RPBE on rescaled r²SCAN geometries gives the B-O interstitial pair in Ru [P6_3/mmc, hexagonal] (96-site supercell, B–O distance 4.85 Å, no shared host neighbors, B coordinated by 6 Ru and O by 4 Ru) (remark: not checked against measurements; may not be converged with the cell's size) a binding energy (positive for attraction) of 0.045 eV.

r²SCAN gives the substitutional Mn-Ru pair (both on Cu sites) in Cu [Fm-3m, cubic] (supercell with 108 lattice sites) (remark: this method missed its lab check on indium's pairs in Cu and Ag) an E_b of the most stable configuration found (E_b > 0 for attraction) of 0.209 eV.

PBEsol on rescaled r²SCAN geometries gives the Cu-F complex (substitutional Cu and off-center substitutional F on two Mo sites) in Mo [Im-3m, cubic] (supercell of 108 sites, pair distance 3.29 Å, ideal sites 2.73 Å apart, 1 shared host neighbour, F with 5 neighbouring Mo) (remark: the same calculation in r2SCAN missed its lab check on indium's pairs in Cu and Ag; may include binding to the vacancy beside F; the interaction reaches far, so further shells and periodic images may matter) a binding energy (positive for attraction) of 0.197 eV.